Compound; Space group; Case; Method; Remark; Result
TaAu; P4/nmm, No. 129; on the lattice of TaPt; DFT-PBEsol; without LO-TO splitting; highest phonon wavenumber at q = 0 (without LO–TO splitting) 161 cm⁻¹
Cd3Cu3S2Se4; P-3m1, No. 164; -; hybrid DFT (HSE06); doubtful; density of states N(E) averaged over approximately E_F ± 0.4 eV 0.291 states/eV per atom
VW3; Immm, No. 71; -; MACE-MPA-0 (machine-learned potential); -; volume per atom 15.5 Å3/atom
Fr2LuAgI6; Fm-3m, No. 225; -; PET-MAD-S 1.6 (machine-learned potential); -; "VRH Poisson's ratio 0.301; v_L (polycrystal) 2.244 km s⁻¹; polycrystalline shear wave velocity 1.198 km s⁻¹; Debye temperature from elastic constants 113.2 K"
Ga5As3Sb2; Imm2, No. 44; -; DFT (LDA); doubtful: it includes the strain energy of another functional's geometry; formation enthalpy -0.21 eV per atom
Cd3ZnIn2; P4/mmm; -; rMS-RPBEl; -; calculated E_gap 0.00 eV
AgCuSb; F-43m, No. 216; -4.5% biaxial strain in the (001) plane, other dimensions held; PET-OMAD-S (machine-learned potential); -; lowest optical-branch frequency at the BZ center (negative for an imaginary mode) 126.9 cm⁻¹
GeSiN2O; Cc, No. 9; -; SCAN0; -; calculated minimum direct band gap 6.550 eV
Ca2La4Sn2ON; I4/mmm, No. 139; -; DFT-PBEsol; without LO-TO splitting; highest phonon wavenumber at q = 0 (without LO–TO splitting) 355 cm⁻¹
PdNi4Zn5; P4/mmm, No. 123; -; DFT (LDA); -; density of states N(E) averaged over approximately E_F ± 0.2 eV 0.386 states/eV per atom
KRhTe2; R-3m, No. 166; -; PET-OMat-S (machine-learned potential); -; volume per atom 28.8 Å3/atom
Hf2TaSe4Te2; P3m1, No. 156; -1% uniaxial strain along [1-100]; r²SCAN+D3(BJ); -; average strain perpendicular to the loading direction 0.207 %
RbVCl6; C2/m, No. 12; -; TM; -; volume per atom 27.5 Å3/atom
GaBP2; P-4m2, No. 115; -1.6% uniaxial strain along [100]; evGW@r²SCAN; -; calculated E_gap 1.29 eV
CsSrH2F; P4/mmm; on the lattice of CsCaH2F; hybrid DFT (HSE06); -; calculated E_gap 3.49 eV
MgCu2SiSeTe3; Cm, No. 8; -; hybrid DFT (HSE06); -; volume per atom 26.5 Å3/atom
Au2HgSiS2Se2; Fmm2; on the lattice of Ag2HgSiS2Se2; DFT (r2SCAN); -; "mean nearest-neighbour distance 2.323 Å; Au-site bond length averaged over the 4 nearest neighbours 2.581 Å"
BaIr2Cu; R3m, No. 160; -1.2% biaxial strain in the (0001) plane; DFT (LDA); -; calculated E_gap 0.00 eV
Cs2WOCl5; I4mm, No. 107; -; DFT-PBEsol; -; "density of states N(E) averaged over approximately E_F ± 0.2 eV 0.460 states/eV per atom; modulus of rigidity (Hill average) 6.26 GPa; polycrystalline Young's modulus (Hill) 15.92 GPa; C11 19.36 GPa; C12 6.32 GPa; C13 8.49 GPa"
Sc3RhAl3Sn2; P-62m, No. 189; -; DFT-PBEsol; -; "C33 173.6 GPa; C44 80.75 GPa; VRH Poisson's ratio 0.233; v_L (polycrystal) 5.739 km s⁻¹; polycrystalline shear wave velocity 3.386 km s⁻¹; Debye temperature from elastic constants 418.2 K"
CdGaAlSSe3; P1, No. 1; -; AM05; -; hole effective mass (harmonic mean over directions) 0.513 m0
GeSn4SeTe4; I4mm, No. 107; -; HISS; -; volume per atom 30.5 Å3/atom
RbAu3S2; P-3m1; -; DFT (r2SCAN); -; volume per atom 28.2 Å3/atom
YRhAuIn; Pmmm, No. 47; -; rev-vdW-DF2; -; "density of states N(E) averaged over approximately E_F ± 0.2 eV 0.496 states/eV per atom; avg. Fermi velocity v_F 5.994 10⁵ m/s"
TiTaNb2Ge2; P4mm; -; SevenNet-0 (machine-learned potential); -; formation enthalpy -0.40 eV per atom
AgHgSbO4; I-4, No. 82; -; DFT (r2SCAN); -; formation enthalpy -0.70 eV per atom
Cu2ZnHfS4; I-42m; -; DFT-PBEsol; doubtful; static relative permittivity 11.1
zinc-blende ZnO; -; +2.4% uniaxial strain along [001]; PET-OMAD-S (machine-learned potential); -; lowest optical-branch frequency at the BZ center (negative for an imaginary mode) 371.6 cm⁻¹
CuNiAgIn2; Cm; -; DFT-PBEsol; -; "lattice parameter a 7.512 Å; lattice constant b 4.335 Å; length of lattice vector c 5.250 Å; density ρ 8.931 g/cm3; mean nearest-neighbour distance 2.564 Å; average bond length from Ag to its 11 closest atoms 2.825 Å"
LiTlGeF6; P312, No. 149; -; SCAN+rVV10; doubtful: it includes the strain energy of another functional's geometry; formation enthalpy -2.70 eV per atom
NbRu3B; Pm-3m, No. 221; -; MS2; -; density of states N(E) averaged over approximately E_F ± 0.2 eV 0.296 states/eV per atom
V3TiC2Ge2; P3m1, No. 156; -; PET-OMat-S (machine-learned potential); -; lowest optical-branch frequency at the BZ center (negative for an imaginary mode) 108.6 cm⁻¹